First-principles data

Formula & Space group & Case & Method & Remark & Result \\
\hline
Mg5CuO6 & C2/m & Ag substituting for Cu, 1 in 4 & PBEsol+SOC & doubtful: a missing or small moment may come from starting with too little spin, or none & total magnetization of the cell 2.07 Bohr magnetons \\
Cs2ZnCl2F3 & Cmmm & - & DFT-LDA & - & electronic DOS in a window of about ±0.4 eV centered on the Fermi energy 0.344 states/eV per atom \\
Hf2NbCN2 & I4mm & (110) surface, 6.7 Å film & GGA-PBEsol & - & surface energy per unit area 1.70 J/m^2 \\
(110)-oriented chalcopyrite ZnGeN₂ surface & - & 4.8 Å film & HSEsol & - & electron affinity (EA) 3.96 eV \\
hexagonal TaPd₃ & P6₃/mmc & - & PET-OMat-S (machine-learned potential) & - & B0 210 GPa \\
trigonal LiRuF₆ & P312 & neutral He interstitial defect, 24-atom cell & HSE06 hybrid DFT & - & theoretical width of the largest electronic gap close to EF 3.440 eV; theoretical energy gap between occupied and unoccupied states 3.440 eV; total magnetization of the cell 9 Bohr magnetons; largest local spin magnetic moment μ_spin 2.274 Bohr magnetons \\
(100)-oriented monoclinic In₂Al₃N₅ surface & C2 & 10.9 Å film & HSE06 hybrid DFT & - & electron affinity (EA) 2.94 eV \\
Sc₂ZrN₃ & - & (001)-oriented film, about 10 Å thick ({110} on the underlying cubic axes), with Al for the outermost Sc & HISS & - & electronic DOS in a window of about ±0.2 eV centered on the Fermi energy 0.289 states/eV per atom \\